P63/mmc Ti3Al(0001) on Pnna SnWO4(010) by r²SCAN+rVV10 -> shortest distance across 1.91 Å, interface dipole 0.64 eV
hexagonal ZnS(10-10) [4H polytype] covered by orthorhombic SrH2(001) by r²SCAN+rVV10 -> work of separation 1.15 J/m², shortest distance across 1.65 Å, interface dipole -2.76 eV
crystalline Nb3Ca on amorphous Al2O3 with 7 O/nm² between them by r²SCAN (remark: a learned potential made the glass) -> work function of the parted electrode 2.948 eV, unrelaxed work of separation 2.346 J/m²
Ta2Si contact on Si(100), with segregated W by r²SCAN -> interface energy 1.40 J/m²
rhombohedral NaHF2(01-12) covered by monoclinic As2S3(010) by r²SCAN+rVV10 -> work of separation 0.20 J/m², shortest distance across 2.97 Å, interface dipole 0.10 eV
Ru2P contact on ZnO(10-10) by r²SCAN with HSE06 band edges (remark: this method failed its lab check) -> electron barrier -0.03 eV, hole barrier 2.53 eV
In2O3(0001) (corundum type) with a Tl(0001) overlayer by r²SCAN+rVV10 -> spacing 1.85 Å
zircon-type HfSiO4(101) covered by orthorhombic PtSi(101) by r²SCAN+rVV10 (remark: this method failed a lab check: work of separation) -> work of separation 1.18 J/m²